Formula & Space group & System & Method & Result \\
\hline
InAlPAs & Pmm2 & at 6 GPa & GGA-PBEsol & effective mass of electrons 0.29 mₑ \\
Fe4Co2PdNi & Amm2 & - & BLYP & mean density of states in a window of roughly ±0.2 eV centred on EF 0.973 states/eV per atom; spin polarisation near the Fermi level -67.73 %; maximum spin magnetic moment on a single atom 2.642 μB \\